r2SCAN+rVV10 run on bare Co(0001), reaction C6H17N2Si* + H2O → SiMe2(NMe2)2 + OH* at a full inhibitor layer of bis(dimethylamino)dimethylsilane (bound by SiMe2(NMe2)2 → SiC6H17N2* + ½ H2; 0.7 per nm²), 1.47 nm² cell finished: zero-point correction to the activation energy measured from the separated reactants = -0.04 eV